DFT results

Zn6P3IBr2 in P31m, No. 157 by DFT-PBEsol => arithmetic mean of the Voigt and Reuss shear moduli 13.99 GPa, aggregate Young's modulus Y (VRH) 36.52 GPa, maximum zone-centre phonon frequency ω_max of the modelled cell 392.4 cm^-1, ΔH_mix relative to Zn2PI (P3m1) and Zn2PBr (P3m1) -1.924 meV atom⁻¹, ν (Hill average) 0.305
RuCo4 (001) in C2/m, No. 12, thickness t = 5.3 Å by DFT-PBEsol => D(E) averaged from about 0.2 eV below to about 0.2 eV above EF 1.552 states/eV per atom, near-EF spin polarization -21.73 %, maximum spin magnetic moment on a single atom 1.550 μB
InGaNAs in R3m, No. 160, neutral arsenic interstitial, 28-atom simulation cell by DFT-PBE => greatest distance moved by any host atom 0.957 Å
orthorhombic PtSi (010), thickness t = 9.1 Å by DFT-PBE => average nearest-neighbor distance ⟨dNN⟩ 2.396 Å, slab thickness between the outermost nuclei 7.216 Å, minimum nearest-neighbour distance 2.355 Å
MgHfN2 (110) in I-42d, No. 122, thickness t = 3.4 Å by DFT-PBE => IP 3.93 eV
TiNbCo4 in F-43m, No. 216, neutral titanium vacancy, 24 atoms per supercell, pure elements as reference by DFT-PBE (remark: doubtful: it includes the strain energy of another functional's geometry) => energy of formation 2.37 eV
Pd2TeSe2S, sheet by PET-OMAD-S (machine-learned potential) => mixing enthalpy ΔH_mix with respect to Pd2TeSe3 and Pd2TeS3 in the same 2D structure 6.272 meV atom⁻¹
MoPI in P63mc, sheet, 3 layers by LDA (VWN) => calculated energy band gap 0.00 eV